Simulation summary

LAK on r2SCAN geometries gives Sn-doped GaN (P63mc, 2.08% of Ga sites substituted, 9.2×10²⁰ cm⁻³) (periodically repeated neutral dopants, lattice constants fixed at the undoped r2SCAN values, no SOC) (remark: not checked against measurements) a shift of the valence band edge on doping (aligned at the host's cores) of -0.034 eV, a spectral weight kept by the valence band edge of 99 %, a share of the valence band edge on Sn of 0.2 %, a shift of the conduction band edge on doping (aligned at the host's cores) of -0.134 eV, a spectral weight kept by the conduction band edge of 98 % and a share of the conduction band edge on Sn of 3.1 %.
HSE06 on r2SCAN geometries predicts that InGaZnO4 (R3m) with Zr on 11.1% of the Zn sites (1.4×10²¹ cm⁻³) (crystal with Ga and Zn in separate layers, periodic array of neutral dopants, at the undoped r2SCAN lattice, no spin-orbit coupling) (remark: not checked against measurements) has a shift of the valence band edge on doping (aligned at the host's cores) of -0.193 eV, a spectral weight kept by the valence band edge of 57 %, a share of the valence band edge on Zr of 0.2 %, a shift of the conduction band edge on doping (aligned at the host's cores) of -0.291 eV, a spectral weight kept by the conduction band edge of 98 % and a share of the conduction band edge on Zr of 0.7 %.
HSE06 on r2SCAN geometries predicts that Cd-doped GaAs (F-43m, 6.25% of Ga sites substituted, 1.4×10²¹ cm⁻³) (periodically repeated neutral dopants, lattice constants fixed at the undoped r2SCAN values, no SOC) (remark: not checked against measurements) has a shift of the valence band edge on doping (aligned at the host's cores) of 0.172 eV, a spectral weight kept by the valence band edge of 93 %, a share of the valence band edge on Cd of 3.9 %, a shift of the conduction band edge on doping (aligned at the host's cores) of 0.114 eV, a spectral weight kept by the conduction band edge of 94 % and a share of the conduction band edge on Cd of 1.1 %.
r2SCAN on r2SCAN+rVV10 geometries predicts that 2H-MoSe2 (P63/mmc) with As on 1.56% of the Se sites (5.0×10²⁰ cm⁻³) (bulk layered crystal, periodic array of neutral dopants, at the undoped r2SCAN+rVV10 lattice, no spin-orbit coupling) (remark: not checked against measurements) has a shift of the valence band edge on doping (aligned at the host's cores) of 0.057 eV, a spectral weight kept by the valence band edge of 96 %, a share of the valence band edge on As of 2.1 %, a shift of the conduction band edge on doping (aligned at the host's cores) of 0.020 eV, a spectral weight kept by the conduction band edge of 99 % and a share of the conduction band edge on As of 0.2 %.
TASK on r2SCAN+rVV10 geometries predicts that 2H-WS2 (P63/mmc) doped on the S site to As/(As + S) = 6.25% (2.3×10²¹ cm⁻³) (layered bulk crystal, periodic neutral dopants, pristine r2SCAN+rVV10 cell, no SOC) (remark: not checked against measurements) has a shift of the valence band edge on doping (aligned at the host's cores) of 0.230 eV, a spectral weight kept by the valence band edge of 93 %, a share of the valence band edge on As of 5.9 %, a shift of the conduction band edge on doping (aligned at the host's cores) of 0.042 eV, a spectral weight kept by the conduction band edge of 92 % and a share of the conduction band edge on As of 0.6 %.
TASK on r2SCAN geometries predicts that InGaZnO4 (R3m) with Mg on 6.25% of the Zn sites (7.7×10²⁰ cm⁻³) (crystal with Ga and Zn in separate layers, periodic array of neutral dopants, at the undoped r2SCAN lattice, no spin-orbit coupling) (remark: not checked against measurements) has a shift of the valence band edge on doping (aligned at the host's cores) of -0.038 eV, a spectral weight kept by the valence band edge of 95 %, a share of the valence band edge on Mg of 0.1 %, a shift of the conduction band edge on doping (aligned at the host's cores) of 0.022 eV, a spectral weight kept by the conduction band edge of 100 % and a share of the conduction band edge on Mg of 0.2 %.
TASK on r2SCAN geometries predicts that the P-4m2 phase of Si3Ge in which gallium substitutes for 12.5% of the germanium atoms (1.5×10²¹ dopants per cm³) (ordered alloy phase, periodic dopants in the neutral charge state, undoped r2SCAN lattice vectors, spin-orbit effects omitted) (remark: not checked against measurements) has a shift of the valence band edge on doping (aligned at the host's cores) of 0.211 eV, a spectral weight kept by the valence band edge of 95 %, a share of the valence band edge on Ga of 7.2 %, a shift of the conduction band edge on doping (aligned at the host's cores) of 0.139 eV, a spectral weight kept by the conduction band edge of 96 % and a share of the conduction band edge on Ga of 3.8 %.
LAK on r2SCAN geometries gives Si (Fd-3m) with Te on 1.56% of the Si sites (7.7×10²⁰ cm⁻³) (periodic array of neutral dopants, at the undoped r2SCAN lattice, no spin-orbit coupling) (remark: not checked against measurements) a shift of the valence band edge on doping (aligned at the host's cores) of -0.085 eV, a spectral weight kept by the valence band edge of 98 %, a share of the valence band edge on Te of 2.7 %, a shift of the conduction band edge on doping (aligned at the host's cores) of -0.194 eV, a spectral weight kept by the conduction band edge of 76 % and a share of the conduction band edge on Te of 10 %.
HSE06 on r2SCAN geometries predicts that In2O3 (Ia-3) with La on 6.25% of the In sites (1.9×10²¹ cm⁻³) (periodic array of neutral dopants, site beside 6 O, at the undoped r2SCAN lattice, site symmetry 2, no spin-orbit coupling) (remark: not checked against measurements; another form is close in energy, and other methods may prefer it) has a shift of the valence band edge on doping (aligned at the host's cores) of -0.054 eV, a spectral weight kept by the valence band edge of 94 %, a share of the valence band edge on La of 1.2 %, a shift of the conduction band edge on doping (aligned at the host's cores) of 0.234 eV, a spectral weight kept by the conduction band edge of 90 % and a share of the conduction band edge on La of 0.7 %.
DFT (r2SCAN) gives Be-doped InP (F-43m, 7.3×10²⁰ cm⁻³, 3.7% of In sites substituted) (neutral dopants in a periodic supercell, lattice constants fixed at the undoped r2SCAN+rVV10 values, without SOC) (remark: not checked against measurements) a shift of the valence band edge on doping (aligned at the host's cores) of 0.037 eV, a spectral weight kept by the valence band edge of 98 %, a share of the valence band edge on Be of 0.3 %, a shift of the conduction band edge on doping (aligned at the host's cores) of 0.057 eV, a spectral weight kept by the conduction band edge of 100 % and a share of the conduction band edge on Be of 0.8 %.
LAK on r2SCAN geometries predicts that C-doped SiGe (F-43m, 8.7×10²⁰ cm⁻³, 3.7% of Ge sites substituted) (ordered alloy phase, periodic dopants in the neutral charge state, undoped r2SCAN lattice vectors, spin-orbit effects omitted) (remark: not checked against measurements) has a shift of the valence band edge on doping (aligned at the host's cores) of -0.007 eV, a spectral weight kept by the valence band edge of 96 %, a share of the valence band edge on C of 1.1 %, a shift of the conduction band edge on doping (aligned at the host's cores) of -0.071 eV, a spectral weight kept by the conduction band edge of 71 % and a share of the conduction band edge on C of 7.2 %.
DFT (r2SCAN) predicts that ZnO (P63mc) with Ti on 6.25% of the Zn sites (2.6×10²¹ cm⁻³) (periodic array of neutral dopants, at the undoped r2SCAN lattice, no spin-orbit coupling) (remark: not checked against measurements) has a shift of the valence band edge on doping (aligned at the host's cores) of -0.018 eV, a spectral weight kept by the valence band edge of 73 %, a share of the valence band edge on Ti of 0.2 %, a spin splitting of the valence band edge (minority minus majority) of 0.002 eV, a shift of the conduction band edge on doping (aligned at the host's cores) of -0.001 eV and a spectral weight kept by the conduction band edge of 96 %.